Calculated properties

[MACE-MPA-0 (machine-learned potential)] Hf2NiC (001) [#63], 6.7 Å film: surface energy γ = 2.16 J m-2
[r2SCAN] PdCu2Al (110) [#216], 4.2 Å film: surface energy γ = 1.54 J m-2
[r2SCAN] In4PAsSb2 (11-20) [#156], 11.0 Å film: surface energy γ = 0.38 J m-2
[r2SCAN+D3(BJ)] Hf4C2SiGe (11-20) [#187], 8.1 Å film: surface energy γ = 2.55 J m-2
[r2SCAN] Cs2SrZn2Se4 (010) [#12], 8.4 Å film: surface energy γ = 0.45 J m-2
[HSE06] IrSiTe (001) [#14], 14.5 Å film (remark: doubtful: it includes the strain energy of another functional's geometry): surface energy γ = 1.25 J m-2
[PBEsol] In2GeTe6 (010) [#15], 13.4 Å film: surface energy γ = 0.27 J m-2
[MACE-MPA-0 (machine-learned potential)] monoclinic Cu2SiS3 (010), 5.5 Å film: surface energy γ = 0.34 J m-2
[LDA] YRh2Zn4 (001) [#136], 10.3 Å film (remark: doubtful: it includes the strain energy of another functional's geometry): surface energy γ = 1.81 J m-2
[MS0] Ti2HgBr4 (010) [#12], 3.4 Å film (remark: doubtful: it includes the strain energy of another functional's geometry): surface energy γ = 0.20 J m-2
[r2SCAN+rVV10+SOC] Hf2Au2In [P42/mnm], (101) surface, 10.2 Å film (remark: doubtful: it includes the strain energy of another functional's geometry): surface energy γ = 1.85 J m-2
[LDA] BaCu2Sb2 (100) [#129], 4.6 Å film (remark: doubtful: it includes the strain energy of another functional's geometry): surface energy γ = 0.75 J m-2
[WC] Ti4PtZn (110) [#123], 8.8 Å film (remark: doubtful: it includes the strain energy of another functional's geometry): surface energy γ = 2.14 J m-2
[optB86b-vdW] CaPtP (11-20) [#187], 22.1 Å film (remark: doubtful: it includes the strain energy of another functional's geometry): surface energy γ = 1.37 J m-2
[PET-OMAD-S (machine-learned potential)] SrLa2Cu6 (10-10) [#191], 6.4 Å film: surface energy γ = 1.04 J m-2
[r2SCAN] NaBeP (11-20) [#187], 14.6 Å film: surface energy γ = 1.00 J m-2
[PBEsol] Y6AlSb2 (10-10) [#189], 14.1 Å film: surface energy γ = 0.98 J m-2
[PBEsol] La3PtCu (010) [#12], 4.0 Å film: surface energy γ = 0.96 J m-2
[r2SCAN] CdZn2SSe2 (100) [#119], 8.0 Å film: surface energy γ = 0.40 J m-2
[rMS-RPBEl] CuZn8 [I4/mmm], (100) surface, 8.0 Å film (remark: doubtful: it includes the strain energy of another functional's geometry): surface energy γ = 0.88 J m-2
[r2SCAN+SOC] Mg3La3PdAu2 [P-62m], (10-10) surface, 20.1 Å film (remark: doubtful: it includes the strain energy of another functional's geometry): surface energy γ = 1.09 J m-2
[r2SCAN+rVV10] V7Co6 (10-11) [#166], 8.0 Å film: surface energy γ = 3.59 J m-2
[r2SCAN] Ta3In2Se6 (10-11) [#155], 15.1 Å film (remark: doubtful: it includes the strain energy of another functional's geometry): surface energy γ = 0.84 J m-2
[BEEF-vdW] MgSc6Cu5 (010) [#65], 6.9 Å film (remark: doubtful: it includes the strain energy of another functional's geometry): surface energy γ = 1.27 J m-2
[r2SCAN+D3(BJ)-ATM] Rb2PdF6 (111) [#225], 19.8 Å film: surface energy γ = 0.19 J m-2
[optB86b-vdW] PdNi2Al3 (101) [#123], 8.3 Å film (remark: doubtful: it includes the strain energy of another functional's geometry): surface energy γ = 2.20 J m-2
[LDA] O'3-NaNiO2 (100), 5.0 Å film (remark: doubtful: it includes the strain energy of another functional's geometry): surface energy γ = 1.12 J m-2
[EAM (force field)] Au8Al [C2/m], (100) surface, 17.6 Å film: surface energy γ = 1.16 J m-2
[PET-OMat-S (machine-learned potential)] Zr2Co2Al (100) [#127], 10.3 Å film: surface energy γ = 1.77 J m-2
[r2SCAN] WRu3 [I4/mmm], (100) surface, 7.6 Å film: surface energy γ = 3.27 J m-2
[PBEsol] Cd5S2Se2Te (010) [#8], 4.3 Å film: surface energy γ = 0.29 J m-2
[HSE06] MnAu2Ag6 (100) [#12], 11.7 Å film (remark: doubtful: it includes the strain energy of another functional's geometry): surface energy γ = 0.94 J m-2